According to GGA-PBEsol, LiScRhGe [F-43m] has a mass density of 6.45 g/cc and a density of states at the Fermi level of 0.70 per eV per atom.
According to r2SCAN+rVV10, HBrO [No. 19] has a calculated bandgap of 2.0 eV.
At the r2SCAN, of the electrons alone, at long wavelengths level, monoclinic lithium metavanadate [No. 15] shows a real part of the refractive index of 1.912 and a birefringence δ of 0.192.
At the r²SCAN level, SrSiN2 [P21/c] shows a DOS effective mass of electrons mde of 0.46 mₑ, an electron effective mass in the lightest direction of 0.34 mₑ, a maximum directional electron effective mass of 0.59 mₑ, a splitting between the lowest and next conduction bands at the conduction band minimum of 0.69 eV, a density of states effective mass of holes mdh of 1.68 mₑ and an effective hole mass mh* along the direction of smallest mass of 0.81 mₑ.
At the optB86b-vdW level, ordered Sn₀.₅Ge₀.₅F₂ [No. 13] shows a formation energy with respect to competing phases of 19 meV atom⁻¹.
At the r2SCAN+rVV10 level, chromium selenide bromide [No. 109] shows a DOS effective mass of electrons mde of 1.24 mₑ, an electron effective mass in the lightest direction of 0.70 mₑ, a maximum directional electron effective mass of 1.01 mₑ, a splitting between the lowest and next conduction bands at the conduction band minimum of 0.03 eV, a density of states effective mass of holes mdh of 9.82 mₑ and an effective hole mass mh* along the direction of smallest mass of 3.60 mₑ.
At the r2SCAN+rVV10 level, Ga₃Hg [No. 166] shows a heat of formation of 0.1 eV/atom.
At the r²SCAN level, Zn₃Co₂Sc [No. 191] (spin polarization neglected) shows an average volume per atom of 14 Å3/atom.
At the r²SCAN level, cesium hydroxide [No. 62] shows an average volume per atom of 19 Å3/atom.
At the r²SCAN level, IrNaP [No. 198] shows a mass density of 6.84 g/cc, a formation energy with respect to competing phases of 122 meV atom⁻¹, a cohesive energy (E_coh) of 4.34 eV/atom and a density of states at the Fermi level of 0.44 per eV per atom.
At the r²SCAN level, ordered Hf₀.₂Ti₀.₈N [No. 166] shows a calculated bandgap of 0.0 eV.
According to r²SCAN, Hg₃Sb₂OF₆ [No. 5] has an average volume per atom of 22 Å3/atom.
According to r²SCAN, KAsSe₂ [No. 15] has a calculated smallest direct band-gap energy Eg,dir of 1.80 eV.
At the r²SCAN level, ZrAuTlTe₃ [No. 36] shows a total (electronic + ionic) dielectric constant of 32.
According to r²SCAN, Sn₃AuSr [No. 107] has a solar absorptance of a flat surface of 38 %, a LSPR quality factor −ε′/ε″ (λ = 633 nm) of 0.00, a reflectance (633 nm) of 55 %, a daylight transmittance at a film thickness of 10 nm of 19 %, a difference in reflectivity between polarization directions at a wavelength of 633 nm of 4 points and a color coordinate difference a* − b* of 3.
At the HSE06+D3 level, SbF3 [C2] shows a heat of formation of -2.3 eV/atom. Experimentally, SbF3 (orthorhombic, Ama2) has a formation enthalpy of -915.5 kJ/mol (298 K).
At the r²SCAN level, SnCo₂Th₂ [No. 71] shows a mass density of 10.60 g/cc, a formation energy with respect to competing phases of 33 meV atom⁻¹, a cohesive energy (E_coh) of 5.24 eV/atom and a density of states at the Fermi level of 0.64 per eV per atom.
At the perturbation theory for the dielectric response (r2SCAN) level, YCsTe₂ [No. 166] shows a high-frequency dielectric constant ε∞ used in the polaron model of 5.85.
According to r2SCAN+rVV10, Sn₂CrNaSe₆ [No. 162] has a maximum local moment m_max of 2.88 Bohr magnetons, a volume magnetization μ0M of 0.00 T and an E(lowest non-FM order) − E(FM) of -29.9 meV per magnetic atom.
At the GGA-PBEsol level, Pd3CuIn2 [P-3m1] (wavelength: 633, thickness: 10) shows a CIELAB b* of 14, a C* (CIE L*C*h) of 14, a solar absorptance of a flat surface of 31 %, a daylight transmittance at a film thickness of 10 nm of 47 %, a width of the hyperbolic energy window of 0.00 eV and a difference in reflectivity between polarization directions at a wavelength of 633 nm of 6 points.
According to r²SCAN, Ga₂MgGe₂O₈ [No. 14] has an average volume per atom of 11 Å3/atom.
According to Boltzmann equation in PET-MAD, on a structure that the potential relaxed and DFT didn't, BiRbSe₂ [No. 166] (temperature: 300) has a proportion of lattice thermal conductivity due to interband phonon tunnelling at 300 K (Boltzmann transport, machine-learned interatomic potential) of 13 %, a fractional four-phonon scattering rate Γ4/Γ_tot of heat-carrying phonons at 300 K from the Boltzmann transport equation (BTE) using an ML interatomic potential of 14 % and a phonon MFP at 50% of cumulative κL at 300 K from the Boltzmann transport equation with an MLIP of 6.2 nm.
At the r2SCAN+rVV10 level, In3Te4 [R-3m] shows an average volume per atom of 31 Å3/atom.
At the r²SCAN level, WTlKO₄ [No. 2] shows a pressure coefficient of the mean refractive index of 32.78 10⁻³ per GPa, a maximum stress-optic coefficient of 43.06 per TPa, a maximum M2 (longitudinal acoustic mode) of 84.28 10⁻¹⁵ s³/kg and a highest value of the Brillouin figure n⁷p²/(ρv) of 437.5 10⁻⁹ m² s/kg.